{"compound": "TiIr₂Ga", "space_group": "I4/mmm", "system": "-1% uniaxial strain along [001]", "method": "PBEsol", "density of states within about 0.2 eV of the Fermi level [states/eV per atom]": 0.249, "mean Fermi velocity [10⁵ m/s]": 7.293, "energy relative to the unstrained cell [meV/atom]": 1.042, "uniaxial stress, positive in tension [GPa]": -2.439}
{"compound": "YNiO₂", "space_group": "P4/mmm", "system": "on the lattice of LaNiO2", "method": "HSE06", "density of states within about 0.2 eV of the Fermi level [states/eV per atom]": 0.059, "spin polarisation near the Fermi level [%]": 69.06}